Computed values

orthorhombic AgH₂OCl (Pmma, orthorhombic), -2% biaxial strain in the (001) plane
functional: HSE
calculated min. direct gap: 2.950 eV
median of the optical transition energies: 10.38 eV

rhombohedral BeHg₂PbTe₄ (R3m, rhombohedral)
functional: HSE
calculated min. direct gap: 0.943 eV

chalcopyrite GaCuTe₂
functional: GW (G₀W₀@HSE06)
calculated min. direct gap: 1.429 eV
observed: band gap = 1.23 eV (chalcopyrite)

B6As5Sb (Cm)
functional: HSE12s
calculated min. direct gap: 1.673 eV

Ba2SrSn2O7 (I4/mmm), at 5 GPa
functional: MS2
calculated min. direct gap: 3.306 eV

tetragonal Ti₂SiGeO₈ (I4̄m2, tetragonal)
functional: PBEsol+U
calculated min. direct gap: 3.050 eV

rhombohedral CIN (R3m, rhombohedral), at 2 GPa
functional: DD-RSH-CAM
calculated min. direct gap: 6.909 eV

triclinic GaIn₂BNP₃ (P1, triclinic), +2% biaxial strain in the (010) plane, other dimensions held
functional: evGW@r²SCAN
calculated min. direct gap: 0.640 eV

monoclinic Hg₂K₂STeSe (Cm, monoclinic)
functional: PBEsol0
calculated min. direct gap: 1.870 eV

orthorhombic Nb₂MgO₅ (Cmcm, orthorhombic)
functional: GGA-PBEsol
remark: doubtful: the gap is so narrow that the bands may be crossed or inverted
calculated min. direct gap: 0.156 eV

C12H6Se6 (C2/c), at 8 GPa
functional: r²SCAN+D4
calculated min. direct gap: 0.668 eV

tetragonal Be₄CsP₃ (P4/mmm, tetragonal)
functional: HSE
calculated min. direct gap: 1.564 eV

Si6H14O5 (C2), at 3 GPa
functional: HISS
calculated min. direct gap: 5.159 eV

MgSiO₃ post-perovskite
functional: DD-r²SCANH
calculated min. direct gap: 8.911 eV
median of the optical transition energies: 17.56 eV
observed: MgSiO3 (enstatite, Pbca): band gap = 8.8 eV (300 K, normal-incidence specular reflectance)

monoclinic ordered Ga₀.₃₇₅Al₀.₆₂₅As (Cm, monoclinic), +2.25% uniaxial strain along [001], other dimensions held
functional: HSE06@PBE
calculated min. direct gap: 1.605 eV

chalcopyrite InAgS₂, +2.25% biaxial strain in the (001) plane
functional: HSE
calculated min. direct gap: 1.538 eV
observed: unstrained InAgS2 (chalcopyrite, I-42d): band gap = 1.87 eV (direct)